DFT results

α-cristobalite SiO2(101) surface with 4.9 single silanol groups per nm², band of the rock of CH3 bonded to O (4 modes per cell) at the reacting site after the step O-Hf(OMe)3* + H2S → O-Hf(OMe)2(SH)* + MeOH (earlier: Hf(OMe)4 monomer binds at O-H and loses OMe as MeOH), A_cell = 1.6 nm² | r2SCAN+rVV10 (remark: such values missed their lab check in r2SCAN+rVV10; the product may have lower forms) | ω_harm (lowest mode of the band) 1174 cm-1 | max. harmonic freq. in the band 1182 cm-1
bare (111)-oriented Cu, band of the antisymmetric Cu-O stretch of O bonded to three Cu (2 modes per cell) at the reacting site after the step MoO2Cl2 → MoOCl2* + O*, A_cell = 0.9 nm² | r2SCAN+rVV10 (remark: such values missed their lab check in r2SCAN+rVV10; the product may have lower forms) | ω_harm (lowest mode of the band) 434 cm-1 | max. harmonic freq. in the band 445 cm-1